Simulation summary

Compound, Symmetry, System, Method, Remark, Result
cubic YSn₃, -, -, DFT (r2SCAN), doubtful, N(E) within ~0.2 eV of E_F 0.467 states/eV per atom
PbSnS2, Amm2, "(010) surface, 4.1 Å film", DFT (PBEsol), -, γ_surf 0.29 J/m2
CrVO₃, "R3c, no. 161", "neutral point defect Vac_V, 40-atom cell", DFT (r2SCAN), -, N(E) within ~0.4 eV of E_F 0.262 states/eV per atom; degree of spin polarisation around E_F -98.61 %; total spin moment per cell 13 Bohr magnetons; maximum local spin moment 2.287 Bohr magnetons
CrMnAs₂, -, "film with its surfaces parallel to the (010) planes, about 12 Å thick (on the ordered crystal's own axes), with Fe for the outermost Cr", DFT (PBEsol), doubtful, maximum local spin moment 2.051 Bohr magnetons
Fe₂PtPdNi₈, "Pm, no. 6", -, DFT (PBE), -, magnetic moment per atom 0.95 μB/atom
Ta2O5, Cmmm, "P substituting for O (site 1 of 3), 10% P", DFT (PBE), doubtful, total spin moment per cell 0.150 Bohr magnetons; maximum local spin moment 0.017 Bohr magnetons
Cd6Hg2SeSTe6, R3m, -, PET-MAD-S 1.6 (machine-learned potential), -, incompressibility 40 GPa
HfZrS2Se2, P2/m, "sheet, 2 layers", PBE+D3(BJ), -, reciprocal of the direction-averaged inverse hole effective mass 0.188 mₑ